{"compound": "(774)[1-10] symmetric tilt CSL boundary (Σ = 57) in BCC Ta", "method": "r²SCAN", "remark": "not checked against measurements", "work of separation to the crystal's plain, relaxed faces [J/m²]": 4.29, "work of cleaving the perfect crystal on the boundary's planes [J/m²]": 5.77}
{"compound": "van der Waals heterostructure of monolayer MoS2 on polar monolayer Al2Se3 (α-In2Se3 structure)", "system": "2×2 top layer, 30° interlayer rotation, √3×√3 polar bottom layer strained to fit, its intrinsic dipole pointing away from MoS2 above its sixfold side", "method": "rev-vdW-DF2 with spin-orbit coupling", "remark": "not checked against measurements", "calculated band gap [eV]": 1.08}